Calculated properties

Task: estimate the HISS result for a C dangling bond (backed by three Si) with As in place of the C near the interface of SiO2 on the polar faces of 4H-SiC (0.9 Å into the 4H-SiC from interface 2, the C face, (000-1), of 4H-SiC against SiO2) (remark: one site in one model; shallow levels aren't counted).
Answer: equilibrium charge state for E_F = E_VBM of 4H-SiC 1 e and q at E_F = E_CBM (4H-SiC) 0.00 e